Within DFT (r2SCAN), Bi2W3O10(TeO3)2 (C2/c) is found to have an ε(0) of 33.5. Dy-211 (BaDy2CuO5) was studied in r2SCAN and PBEsol+U, where its ε(0) equals 18.3. Experiment gives BaDy2CuO5 (Pnma) a static permittivity of 14.9 (ceramic, at 10.56 GHz). Within r2SCAN and r2SCAN+rVV10, Sr2AlGeAs (P21/m) is found to have an ε(0) of 20.1. Within r2SCAN and r2SCAN+rVV10, InBr2 (Pnna) is found to have an ε(0) of 12.8. Within r2SCAN+U and HSE06, Cs2KMoF6 (Fm-3m) is found to have an ε(0) of 7.2. Within DFT (r2SCAN), BaB4S7 (Pmn21) is found to have an ε(0) of 9.6. Within r2SCAN and HSE06, Ba2Gd(CO3)2F3 (Pbcn) is found to have an ε(0) of 8.7. In2AlSb3 (I-4m2) was studied in r2SCAN and r2SCAN+rVV10, where its ε(0) equals 14.6. Within DFT (r2SCAN), ordered Mg0.5Hg0.5SiP2 (I-4) is found to have an ε(0) of 12.7. ordered Hg0.5Zn0.5Se0.5S0.5 (R3m) was studied in r2SCAN and r2SCAN+rVV10, where its ε(0) equals 14.2. ZnCo(PO4)(OH) (P-1) was studied in r2SCAN+U and HSE06, where its ε(0) equals 6.2. Na2Cu2Si4O11 (P-1) was studied in r2SCAN and HSE06, where its ε(0) equals 5.0. Within r2SCAN and r2SCAN+rVV10, Rb2AgTaS4 (Fddd) is found to have an ε(0) of 6.5. Within r2SCAN and r2SCAN+rVV10, K3TaSe4 (Pnma) is found to have an ε(0) of 8.0. Mg6MnSe8 (Fm-3m) was studied in r2SCAN and HSE06, where its ε(0) equals 15.4. Within r2SCAN+U and HSE06, ZrV(PO4)2 (C2/m) is found to have an ε(0) of 9.4.